Simulation summary

Q: What does HSEsol give for ordered Sr0.25Ca0.75Mn2O4 [#6]?
A: The maximum on-site magnetic moment is 3.31 Bohr magnetons, the Js is 0.00 T and the energy of the lowest non-ferromagnetic order relative to the ferromagnetic state is -61 meV per magnetic atom.

Q: What does DFT-r2SCAN give for CoPt2Zn intermetallic [#123]?
A: The maximum on-site magnetic moment is 2.18 Bohr magnetons, the Js is 0.00 T, the absolute DOS spin polarization at EF is 0.00 % and the energy of the lowest non-ferromagnetic order relative to the ferromagnetic state is -105 meV per magnetic atom.

Task: estimate the DFT-HSE06 result for chromium vanadium oxide (Cr11V4O24) [#146].
Answer: maximum on-site magnetic moment 2.43 Bohr magnetons, Js 0.12 T and energy of the lowest non-ferromagnetic order relative to the ferromagnetic state -31 meV per magnetic atom

Task: estimate the DFT-r2SCAN result for manganese iron germanide (Mn2FeGe) [#216].
Answer: maximum on-site magnetic moment 3.26 Bohr magnetons, Js 0.00 T, absolute DOS spin polarization at EF 0.00 % and energy of the lowest non-ferromagnetic order relative to the ferromagnetic state -149 meV per magnetic atom

Task: estimate the r²SCAN+rVV10 result for magnesium mercury rhodium telluride (Mg8Hg7RhTe16) [#160].
Answer: maximum on-site magnetic moment 1.38 Bohr magnetons, Js 0.00 T and energy of the lowest non-ferromagnetic order relative to the ferromagnetic state -91 meV per magnetic atom

Task: estimate the DFT-r2SCAN result for Eu2B2O5 [#2] (remark: the magnetic order is undecided).
Answer: maximum on-site magnetic moment 6.70 Bohr magnetons, Js 1.31 T and energy of the lowest non-ferromagnetic order relative to the ferromagnetic state 1 meV per magnetic atom

Task: estimate the DFT-r2SCAN result for CaYbNi4 intermetallic [#216].
Answer: maximum on-site magnetic moment 0.28 Bohr magnetons, Js 0.14 T, absolute DOS spin polarization at EF 43 % and energy of the lowest non-ferromagnetic order relative to the ferromagnetic state 5 meV per magnetic atom

Task: estimate the DFT-r2SCAN result for scandium aluminum nitride (Sc2AlN) [#194].
Answer: maximum on-site magnetic moment 0.14 Bohr magnetons, Js 0.13 T, absolute DOS spin polarization at EF 7 % and energy of the lowest non-ferromagnetic order relative to the ferromagnetic state 16.3 meV per magnetic atom

Q: What does rev-vdW-DF2 give for cobalt zinc gallium germanide (Co2ZnGa4Ge) [#84]?
A: The maximum on-site magnetic moment is 0.75 Bohr magnetons, the Js is 0.00 T, the absolute DOS spin polarization at EF is 0.00 % and the energy of the lowest non-ferromagnetic order relative to the ferromagnetic state is -11 meV per magnetic atom.

Q: What does DFT-r2SCAN give for Ti2CrOs3 intermetallic [#164]?
A: The maximum on-site magnetic moment is 2.29 Bohr magnetons, the Js is 0.00 T, the absolute DOS spin polarization at EF is 0.00 % and the energy of the lowest non-ferromagnetic order relative to the ferromagnetic state is -73 meV per magnetic atom.

Q: What does DFT-r2SCAN give for La3SmNi4 intermetallic [#156] (remark: 4f moments left out)?
A: The maximum on-site magnetic moment is 0.15 Bohr magnetons, the Js is 0.00 T, the absolute DOS spin polarization at EF is 2 % and the energy of the lowest non-ferromagnetic order relative to the ferromagnetic state is 4 meV per magnetic atom.

Task: estimate the r²SCAN+rVV10 result for EuMg3B8F32 [#12] (remark: the magnetic order is undecided).
Answer: maximum on-site magnetic moment 6.75 Bohr magnetons, Js 0.17 T and energy of the lowest non-ferromagnetic order relative to the ferromagnetic state 0.0 meV per magnetic atom